compound  symmetry  method  room-temperature resistivity [μΩ cm]
tetragonal AuAg2In  I4/mmm  DFT (PBEsol)  6.0